Computed values

At the binary-encounter-Bethe (BEB) theory on G0W0 levels//ωB97X-D3(BJ) level, gaseous BBr3(OMe2) (name: tribromo(dimethyl ether)boron) (remark: this method missed its lab check) shows a total electron-impact ionization cross section at the peak of 22.9 Å².
At the binary-encounter-Bethe (BEB) theory on G0W0 levels//ωB97X-D3(BJ) level, gaseous Ga(dmae) (name: (2-dimethylaminoethoxo)gallium) (remark: this method missed its lab check) shows a total electron-impact ionization cross section at the peak of 18.9 Å².
According to binary-encounter-Bethe (BEB) theory on G0W0 levels//ωB97X-D3(BJ), gaseous TaHF3 (name: trifluorohydridotantalum) (remark: not checked against measurements) has a total electron-impact ionization cross section at the peak of 8.32 Å² and a peak position of the electron-impact ionization cross section of 100 eV.
At the binary-encounter-Bethe (BEB) theory on G0W0 levels//ωB97X-D3(BJ) level, gaseous SiCl3(OAc) (name: (acetato)trichlorosilane) (remark: this method missed its lab check) shows a total electron-impact ionization cross section at the peak of 19.6 Å².